{"formula": "germanium-I", "case": "substitutional C atom paired with a substitutional N atom, net spin 1 μB at charge 0 and 0 μB at charge -1", "xc": "HSE06 + one-dimensional multiphonon theory", "remark": "other routes probably dominate; such values missed their lab check badly, and real capture can be far faster", "direct multiphonon capture cross-section at 300 K (electron capture at charge 0) [cm²]": 7.7e-18, "direct multiphonon capture cross-section at 150 K (electron capture at charge 0) [cm²]": 4.6e-19, "direct multiphonon capture cross-section at 450 K (electron capture at charge 0) [cm²]": 4.4e-17, "direct multiphonon capture coefficient at 300 K (electron capture at charge 0) [cm³/s]": 1.9e-10, "activation energy of the capture cross-section near 300 K (electron capture at charge 0) [eV]": 0.11}
{"formula": "4H-silicon carbide", "case": "B dopant on a C site paired with a Mg dopant on a Si site, on the quasi-cubic site of C and the quasi-cubic site of Si, net spin 2 μB at charge +1 and 1 μB at charge 0, in a metastable form at charge 0", "xc": "DD-r²SCAN + one-dimensional multiphonon theory with HSE06 coupling", "remark": "one charge is never the lowest (negative U); from an extrapolated curve; other routes probably dominate; such values missed their lab check badly, and real capture can be far faster", "direct multiphonon capture cross-section at 300 K (electron capture at charge +1) [cm²]": 4e-17}
{"formula": "bixbyite indium oxide", "case": "Zn dopant on an In site paired with the H interstitial, on the In site with 6 O neighbours at a mean 2.19 Å, net spin 1 μB at charge +1 and 0 μB at charge 0, in a metastable form at charge 0", "xc": "HSE06 + one-dimensional multiphonon theory", "remark": "other routes probably dominate; such values missed their lab check badly, and real capture can be far faster", "direct multiphonon capture cross-section at 300 K (electron capture at charge +1) [cm²]": 1.4e-17, "direct multiphonon capture cross-section at 150 K (electron capture at charge +1) [cm²]": 3.8e-18, "direct multiphonon capture cross-section at 450 K (electron capture at charge +1) [cm²]": 3.3e-17, "direct multiphonon capture coefficient at 300 K (electron capture at charge +1) [cm³/s]": 3.5e-10, "activation energy of the capture cross-section near 300 K (electron capture at charge +1) [eV]": 0.06}
{"formula": "zinc-blende GaAs", "sg": "F-43m", "case": "Au on Ga's site, net spin 1 μB at charge -1 and 0 μB at charge -2", "xc": "HSE06 + one-dimensional multiphonon theory", "remark": "other routes probably dominate; such values missed their lab check badly, and real capture can be far faster", "direct multiphonon capture cross-section at 300 K (electron capture at charge -1) [cm²]": 4.2e-23, "direct multiphonon capture cross-section at 450 K (electron capture at charge -1) [cm²]": 2.5e-21, "direct multiphonon capture coefficient at 300 K (electron capture at charge -1) [cm³/s]": 2e-15, "activation energy of the capture cross-section near 300 K (electron capture at charge -1) [eV]": 0.27}
{"formula": "monoclinic gallium oxide", "case": "Pd dopant on a Ga site, on the Ga site with 6 O neighbours at a mean 2.00 Å, net spin 1 μB at charge 0 and 2 μB at charge -1", "xc": "HSE06 + one-dimensional multiphonon theory", "remark": "such values missed their lab check badly, and real capture can be far faster", "direct multiphonon capture cross-section at 300 K (electron capture at charge 0) [cm²]": 7.4e-16, "direct multiphonon capture cross-section at 150 K (electron capture at charge 0) [cm²]": 1.1e-15, "direct multiphonon capture cross-section at 450 K (electron capture at charge 0) [cm²]": 5.6e-16, "direct multiphonon capture coefficient at 300 K (electron capture at charge 0) [cm³/s]": 1.7e-08, "activation energy of the capture cross-section near 300 K (electron capture at charge 0) [eV]": -0.02}
{"formula": "rutile titanium dioxide", "sg": "P42/mnm, tetragonal", "case": "Tc dopant on a Ti site, net spin 2 μB at charge +1 and 3 μB at charge 0", "xc": "HISS + one-dimensional multiphonon theory with HSE06 coupling", "remark": "the carrier changes its orbital on the way; depends on the cell's size; the host also self-traps holes; from an extrapolated curve; depends on where the coupling is taken; such values missed their lab check badly, and real capture can be far faster", "direct multiphonon capture cross-section at 300 K (hole capture at charge 0) [cm²]": 1.2e-19}
{"formula": "diamond cubic Si", "sg": "Fd-3m", "case": "Ge on Si's site next to Te on Si's site, net spin 1 μB at charge +1 and 0 μB at charge 0", "xc": "HISS + one-dimensional multiphonon theory with HSE06 coupling", "remark": "depends on the cell's size; from an extrapolated curve; other routes probably dominate; such values missed their lab check badly, and real capture can be far faster", "direct multiphonon capture cross-section at 300 K (electron capture at charge +1) [cm²]": 4.4e-15}
{"formula": "2H-aluminum nitride", "case": "vanadium dopant on an Al site, net spin 1 μB at charge +1 and 2 μB at charge 0", "xc": "HISS + one-dimensional multiphonon theory with HSE06 coupling", "remark": "other routes probably dominate; depends on where the coupling is taken; such values missed their lab check badly, and real capture can be far faster", "direct multiphonon capture cross-section at 300 K (hole capture at charge 0) [cm²]": 1.5e-21}
{"formula": "beta-silicon nitride", "sg": "P63/m, hexagonal", "case": "Si vacancy paired with the H interstitial, net spin 1 μB at charge 0 and 0 μB at charge -1", "xc": "DD-r²SCAN + one-dimensional multiphonon theory with HSE06 coupling", "remark": "from an extrapolated curve; near or past the s-wave limit, so it only shows fast capture; such values missed their lab check badly, and real capture can be far faster", "direct multiphonon capture cross-section at 300 K (hole capture at charge -1) [cm²]": 1.8e-14}
{"formula": "monoclinic hafnium oxide", "case": "Ba dopant on a Hf site paired with a Ta dopant on a Hf site, net spin 0 μB at charge +1 and 1 μB at charge 0", "xc": "HISS + one-dimensional multiphonon theory with HSE06 coupling", "remark": "a lower electronic state was found; one charge is never the lowest (negative U); the carrier changes its orbital on the way; the host also self-traps holes; such values missed their lab check badly, and real capture can be far faster", "direct multiphonon capture cross-section at 300 K (hole capture at charge 0) [cm²]": 3.3e-17}
{"formula": "HfZrO4", "sg": "Pc", "case": "Fe on Hf's site, net spin 5 μB at charge -1 and 4 μB at charge -2", "xc": "DD-r²SCAN + one-dimensional multiphonon theory with HSE06 coupling", "remark": "from an extrapolated curve; such values missed their lab check badly, and real capture can be far faster", "direct multiphonon capture cross-section at 300 K (electron capture at charge -1) [cm²]": 1.3e-22}
{"formula": "wurtzite GaN", "sg": "P63mc", "case": "In on Ga's site next to Zn on Ga's site, net spin 1 μB at charge 0 and 0 μB at charge -1", "xc": "HISS + one-dimensional multiphonon theory with HSE06 coupling", "remark": "the carrier changes its orbital on the way; from an extrapolated curve; near or past the s-wave limit, so it only shows fast capture; such values missed their lab check badly, and real capture can be far faster", "direct multiphonon capture cross-section at 300 K (hole capture at charge -1) [cm²]": 9.9e-14}